Calculated properties

- TiSe2, sheet: r²SCAN density of states within about 0.2 eV of the Fermi level 0.205 states/eV per atom
- In2SbBi in P2_1/m, +0.8% biaxial strain in the (001) plane: GGA-PBEsol density of states within about 0.2 eV of the Fermi level 0.267 states/eV per atom, mean in-plane stress, positive in tension 0.438 GPa
- titanium vanadium germanide TiVGe4 in F222: revPBE density of states within about 0.2 eV of the Fermi level 0.483 states/eV per atom, shear modulus (Hill average) 74.61 GPa, Young's modulus (Hill average) 181.0 GPa
- Ni-Co-Pt-Al compound Ni2CoPtAl4 in P4/mmm, on the lattice of Ru2CoPtAl4: r²SCAN density of states within about 0.2 eV of the Fermi level 0.446 states/eV per atom, spin polarisation near the Fermi level -13.10 %, largest spin moment on one atom 0.865 μB
- MoReS2Se2 in P-6m2: PBE+D3(BJ) density of states within about 0.2 eV of the Fermi level 0.387 states/eV per atom
- Au3Pd3In2Sn in P3m1: GGA-PBE density of states within about 0.2 eV of the Fermi level 0.312 states/eV per atom
- HfZrCN in R3m, -2.25% biaxial strain in the (0001) plane, other dimensions held: GGA-PBEsol density of states within about 0.2 eV of the Fermi level 0.238 states/eV per atom, mean Fermi velocity 8.550 10⁵ m/s, energy relative to the unstrained cell 25.24 meV/atom, mean in-plane stress, positive in tension -15.69 GPa
- Nb2SiS in Imm2, on the lattice of Nb2GeS: GGA-PBEsol (remark: doubtful) density of states within about 0.2 eV of the Fermi level 0.191 states/eV per atom
- BaSrPd4P4 in C2/m: GGA-PBE density of states within about 0.2 eV of the Fermi level 0.406 states/eV per atom
- Cu3Sn in Pm-3m: PBEsol+SOC density of states within about 0.2 eV of the Fermi level 0.278 states/eV per atom, mean Fermi velocity 10.80 10⁵ m/s
- SbTaP2Cl2 in P-6m2, on the lattice of SbTaAs2Cl2: vdW-DF-cx density of states within about 0.2 eV of the Fermi level 0.504 states/eV per atom
- hafnium cobalt nickel silicide HfCoNiSi2 in I-4m2: GGA-PBEsol density of states within about 0.2 eV of the Fermi level 0.705 states/eV per atom, spin polarisation near the Fermi level 5.27 %, largest spin moment on one atom 0.253 μB